DFT results

According to r2SCAN, CdHfN2 (R-3m) (remark: doubtful: two programs disagree under PBEsol) has a double refraction (n_e − n_o) of -0.181.